First-principles data

Calculations on Si5GeP6 (#8) with r²SCAN+D3(BJ) yield a ΔEf of -0.14 eV per atom.
Calculations on Au2AsPO8 (#5) with WC (remark: doubtful: it relaxed to a cell whose proportions differ from the given one's by over 8%) yield a ΔEf of -1.00 eV per atom.
Calculations on Ti6BSi2 (#189) with r²SCAN yield a ΔEf of -0.71 eV per atom.
Calculations on Cd2B (P-3m1) with PET-OMat-S (machine-learned potential) yield a ΔEf of 0.27 eV per atom.
With r²SCAN, we obtain for BaMgB2O5 (#5) a ΔEf of -2.91 eV per atom.
Calculations on Na2Al2P2S (#12) with r²SCAN yield a ΔEf of -0.90 eV per atom.
With HSE, we obtain for HfTa3Nb2C6 (#156) (remark: doubtful: it includes the strain energy of another functional's geometry) a ΔEf of -0.79 eV per atom.
Calculations on In3AlSb4 (#38) with HSE yield a ΔEf of -0.23 eV per atom.
With HSE, we obtain for Pd5Mn (#65) a ΔEf of -0.39 eV per atom.
With r²SCAN, we obtain for Sc6AlSn (#123) a ΔEf of -0.36 eV per atom.
Calculations on Cd2Be2SSe3 (#156) with SevenNet-0 (machine-learned potential) yield a ΔEf of -0.64 eV per atom.
Calculations on HfTiZnGa (I-4m2) with LDA yield a ΔEf of -0.38 eV per atom.
With PBEsol+D3, we obtain for Zn5S4Te (#119) a ΔEf of -0.69 eV per atom.
With HSE, we obtain for Y2ZnAl (Fm-3m) (remark: doubtful: it includes the strain energy of another functional's geometry) a ΔEf of -0.47 eV per atom.
Calculations on In4N3P (#8) with PET-MAD-S 1.6+D3(BJ) (machine-learned potential) yield a ΔEf of -0.10 eV per atom.
Calculations on LiBSe2 (#122) with LDA yield a ΔEf of -0.57 eV per atom.
Calculations on RbAgAu2Se2 (#12) with LDA yield a ΔEf of -0.35 eV per atom.
With LAK, we obtain for Al2InGaTe2SeS (#8) (remark: doubtful: it includes the strain energy of another functional's geometry) a ΔEf of -0.61 eV per atom.
Calculations on CaCo3SnGe (#187) with LDA (remark: doubtful: it includes the strain energy of another functional's geometry) yield a ΔEf of -0.25 eV per atom.
With GGA-PBEsol, we obtain for Ti3B2 (#127) a ΔEf of -0.63 eV per atom.
With r²SCAN, we obtain for Mg2Pd3In (#166) a ΔEf of -0.51 eV per atom.
With AM05, we obtain for HfMoSi (#189) a ΔEf of -0.70 eV per atom.
Calculations on WTi3Si4 (#25) with LDA (remark: doubtful: it includes the strain energy of another functional's geometry) yield a ΔEf of -0.46 eV per atom.
Calculations on SrMg6Ga2 (#123) with GGA-PBEsol yield a ΔEf of -0.19 eV per atom.